Computed values

Compound, System, Theory, Remark, Result
gas-phase reaction HfCp2Cl2 + Si(NH2)4 → Hf(NH2)CpCl2 + Si(NH2)3(cyclo[CHCHCHCHCH]), second reactant: a molecular model of an amino group; surface modeled: silicon nitride, PBE0-D3(BJ)//ωB97X-D3(BJ), not checked against measurements, reaction enthalpy at 298 K 113.5 kJ/mol
m-hafnium(IV) oxide, "complex formed by tantalum incorporated on the hafnium sublattice and indium incorporated on the hafnium sublattice (Ta_Hf–In_Hf), charge 0, atom: O with 1 Ta at 1.93 Å, 1 Hf at 2.08 Å and 1 In at 2.29 Å, 1.9 Å from the defect", r²SCAN, -, Bader charge of O (ground state) -1.24 e; change in the Bader charge of O (from the perfect crystal) 0.05 e
α-cristobalite SiO2(101) with 4.9 single silanols per nm², "F atom (bonded to Ta; F-Ta 1.84 Å) of intact adsorbed TaF5, coverage 0.61 per nm²", HSE06 ΔSCF on r²SCAN+rVV10 geometries, not checked against measurements, "core-level F 1s binding-energy shift (relative to F bonded to Ta in gaseous TaF5, a mean over 5 such atoms) -0.80 eV"
the reaction Al(iPr-amd)I* → AlI* + iPr-amd* on Al-terminated Ni2Al3(10-11), "iPr-amd: N,N'-diisopropylacetamidinate", rev-vdW-DF2, this method puts whole depositions too far uphill, reaction energy (each species adsorbed separately) -0.18 eV